WN (Pm3̄m), neutral H at an interstitial site, N-rich environment, 48 atoms per supercell / DFT-r2SCAN / defect formation energy 0.54 eV
Rb2Cd2SSe2 (C2/m), neutral S-on-Se antisite, 28-atom cell, from the pure elements / DFT-PBEsol / defect formation energy -0.02 eV
Cs₃AgF₄ (Immm), neutral Cs-site vacancy (8-fold site), 32-atom cell, chemical potentials of the pure elements / DFT-r2SCAN / defect formation energy 4.36 eV
HfZrSe₃Te (Pm), neutral Hf self-interstitial, 24-atom cell, chemical potentials of the pure elements / PET-OMat-S+D3(BJ) (machine-learned potential) / defect formation energy -1.09 eV
LaIr₂Ge₂ (P4/nmm), neutral Ge-site vacancy (4-fold site), 30-atom cell, chemical potentials of the pure elements / MACE-MPA-0 (machine-learned potential) / defect formation energy 1.92 eV
Cd3Hg3SeTe5 (P3m1), neutral Se interstitial, 36-atom cell, from the pure elements / DFT-PBEsol / defect formation energy 0.75 eV
V₂WMoTe₈ (P3m1), neutral Te-site vacancy (site 7 of 8), 48-atom cell, chemical potentials of the pure elements / SCAN+rVV10 (remark: doubtful: it includes the strain energy of another functional's geometry) / defect formation energy 1.65 eV
ZrSn₃SSe₇ (P1), neutral Se-on-Sn antisite defect (site 1 of 3), 24-atom cell, chemical potentials of the pure elements / rVV10 / defect formation energy 1.45 eV
SrMg4Pd2 (P42/mnm), neutral Mg vacancy, 28-atom cell, from the pure elements / DFT-HSE06 (remark: doubtful: it includes the strain energy of another functional's geometry) / defect formation energy 1.37 eV
HgZn₅S₄Se₂ (P1), neutral S-site vacancy (site 4 of 4), 24-atom cell, chemical potentials of the pure elements / DFT-PBEsol / defect formation energy 2.01 eV
Ag14GaSn (Amm2), neutral Ag vacancy (site 7 of 7), 32-atom cell, from the pure elements / DFT-HSE06 (remark: doubtful: it includes the strain energy of another functional's geometry) / defect formation energy 0.68 eV
Nb₆WRh (I4/mmm), neutral Rh-on-Nb antisite defect (8-fold site), 32-atom cell, chemical potentials of the pure elements / r2SCAN+SOC (remark: doubtful: it includes the strain energy of another functional's geometry) / defect formation energy -0.57 eV
GaAlBi₂ (R3m), neutral H at an interstitial site, 28-atom cell, chemical potentials of the pure elements / DFT-HSE06 (remark: doubtful: it includes the strain energy of another functional's geometry) / defect formation energy 1.31 eV
SrGe₂I₆, neutral I-site vacancy (next to 3 Ge) in a sheet, 27-atom cell, chemical potentials of the pure elements / GAM (remark: doubtful: it includes the strain energy of another functional's geometry) / defect formation energy 1.98 eV
Au10Zn2Bi (P-1), neutral Zn vacancy, 26-atom cell, from the pure elements / DFT-r2SCAN / defect formation energy 0.81 eV
TiV2Si6 (C222), neutral Si vacancy (next to 5 Si, 1 Ti and 4 V), 36-atom cell, from the pure elements / PET-MAD-S 1.6 (machine-learned potential) / defect formation energy 2.02 eV
GaAl₅P₃As₃ (Pmm2), neutral P-site vacancy (site 2 of 3), 24-atom cell, chemical potentials of the pure elements / DFT-PBEsol / defect formation energy 3.92 eV
BaPbI, neutral Pb-site vacancy in a sheet, 24-atom cell, chemical potentials of the pure elements / SOGGA (remark: doubtful: it includes the strain energy of another functional's geometry) / defect formation energy 1.16 eV
Sc₂In₃Ga₃N₈ (P3m1), neutral In-site vacancy (site 3 of 3), 48-atom cell, chemical potentials of the pure elements / DFT-HSE06 / defect formation energy 6.61 eV
FeAlSi (I4mm), neutral Fe-on-Al antisite defect, 27-atom cell, chemical potentials of the pure elements / DFT-PBEsol / defect formation energy 0.21 eV
PtSSe (P3̄m1), neutral Pt-site vacancy, 24-atom cell, chemical potentials of the pure elements / rev-vdW-DF2 / defect formation energy 2.94 eV
Ga₂Al₂As₃Sb (Cmm2), neutral As-site vacancy (site 2 of 2), 32-atom cell, chemical potentials of the pure elements / DFT (LDA) (remark: doubtful: it includes the strain energy of another functional's geometry) / defect formation energy 3.47 eV
ZnIn₃AsSe₄ (P1), neutral Se self-interstitial, 36-atom cell, chemical potentials of the pure elements / DFT-HSE06 / defect formation energy 1.54 eV
Nb₂Si₃C₅ (P3m1), neutral C-site vacancy (site 1 of 5), 40-atom cell, chemical potentials of the pure elements / DFT-HSE06 (remark: doubtful: it includes the strain energy of another functional's geometry) / defect formation energy 2.19 eV
CsKZn₂As₂ (P3̄m1), neutral As self-interstitial, 24-atom cell, chemical potentials of the pure elements / DFT-r2SCAN / defect formation energy 1.58 eV
Zn3InFeO6 (R3m), neutral Cu interstitial, 33-atom cell, from the pure elements / DFT-PBEsol (remark: not the ground state) / defect formation energy 2.80 eV
MgIrO4 (P21/c), neutral O interstitial, 24-atom cell, from the pure elements / OFR2 (remark: doubtful: it includes the strain energy of another functional's geometry) / defect formation energy 1.52 eV
In4GaAl3P8 (Pm), neutral Al vacancy (site 1 of 3), 32-atom cell, from the pure elements / DFT-r2SCAN / defect formation energy 5.04 eV
Mo₅Ge₃C (P6₃/mcm), neutral Ge-site vacancy, 36-atom cell, chemical potentials of the pure elements / DFT (LDA) (remark: doubtful: it includes the strain energy of another functional's geometry) / defect formation energy 2.90 eV
Sr₂Cu₂ZrSe₅ (C2/m), neutral Se self-interstitial, 30-atom cell, chemical potentials of the pure elements / r2SCAN+SOC (remark: doubtful: it includes the strain energy of another functional's geometry) / defect formation energy 1.63 eV
Zr₅Sb₃ (P6₃/mcm), neutral Sb self-interstitial, Sb-rich environment, 48 atoms per supercell / MACE-MPA-0 (machine-learned potential) / defect formation energy -0.80 eV
ZrRhAs (P31m), neutral As vacancy (next to 3 Rh and 6 Zr), 27-atom cell, from the pure elements / DFT-PBEsol / defect formation energy 4.04 eV